Computed values

Compound	Space group	Case	Functional	Remark	Result
ordered Hg0.5Zn0.5Se (110) surface	I-42d	8.3 Å slab	DFT (LDA)	-	electron affinity 4.74 eV
La6Sb3As2Te	C2/m	neutral As vacancy, 36-atom cell, from the pure elements	TM	doubtful: it includes the strain energy of another functional's geometry	formation energy 3.81 eV
CsC2N5	C2/c	-	DFT-PBEsol	-	volume 17.3 Å³/atom
Fe4Pt3Pd2 (001) surface	C2/m	23.0 Å slab	DFT (r2SCAN)	-	mean distance to the nearest neighbour 2.565 Å; distance between the film's outermost nuclei 21.76 Å; shortest distance between two atoms 2.436 Å
NiGa5	I4/mcm	-	vdW-DF3-opt2	doubtful	density of states within about 0.4 eV of the Fermi level 0.266 states/eV per atom
Pd3S4	Fd-3m	Cl substituting for S, 1 in 32	AM05	doubtful: it includes the strain energy of another functional's geometry	substitution energy 0.15 eV
HfTiMn4	F-43m	Mo substituting for Ti, 1 in 4	DFT (r2SCAN)	doubtful	substitution energy 0.73 eV
KNaSmTaO5	P4/nmm	-	DFT (r2SCAN)	-	net magnetic moment 0.56 μB/atom